DFT results

Compound & Space group & System & Functional & Remark & Formation energy from the elements [eV per atom] \\
\hline
antiperovskite Fe3GaN & Pm-3m & spins ferromagnetic & r2SCAN meta-GGA & doubtful: it includes the strain energy of another functional's geometry & -0.05 \\